Simulation summary

| Compound | Space group | System | Functional | N(E) within ~0.4 eV of E_F [states/eV per atom] |
|---|---|---|---|---|
| C3 N3 Nb1 Ti5 | P3m1, No. 156 | neutral vacancy on the N sublattice (site 2 of 3), 48 atoms/cell | r2SCAN+D3(BJ) | 0.318 |